Computed values

transition-state theory on optB88-vdW//r²SCAN+rVV10 (no better than guessing on published processes) gives the initial uptake of (1-ethyl-1,4-cyclohexadiene)(ethylbenzene)ruthenium with no inhibitor on oxidised-Co model wurtzite CoO(0001) with 5.7 bridging OH per nm² relative to amorphous SiO2 with 4.1 OH per nm² (P_prec = 10 Pa) (remark: r2SCAN+rVV10 missed its lab check on sticking probabilities; first steps on ideal surfaces, not a film's selectivity; one patch of a glass that a learned potential made; the limits are for a further step that takes 1 s or no time; the reference surface relaxed to a lower form; the slab has a lower form; this approach missed its lab check on selectivity; this method nearly closes the oxide's gap; uptake on SiO2 is rough; uptake on oxidised Co may be too low) a lower limit of log10 of the uptake rate on oxidized Co over that on SiO2 at 250 °C of -4.8, a lower limit of log10 of the uptake rate on oxidized Co over that on SiO2 at 350 °C of -4.8, an upper limit of log10 of the uptake rate on oxidized Co over that on SiO2 at 250 °C of -0.2 and an upper limit of log10 of the uptake rate on oxidized Co over that on SiO2 at 350 °C of 1.1.